| Compound | Space group | System | Theory | Result |
|---|---|---|---|---|
| CoNi7Si3Ge | Pm | +2.4% uniaxial strain along [001], other dimensions held | DFT (PBEsol) | mean nearest-neighbour distance 2.321 Å; minimum distance from Co to its nearest neighbors 2.303 Å; longest center-to-vertex distance in the Co coordination polyhedron 2.693 Å |
| V2Te3 | R-3 | +2% biaxial strain in the (0001) plane, other dimensions held | DFT (PBE) | mean nearest-neighbour distance 2.784 Å; minimum distance from V to its nearest neighbors 2.782 Å; longest center-to-vertex distance in the V coordination polyhedron 3.102 Å |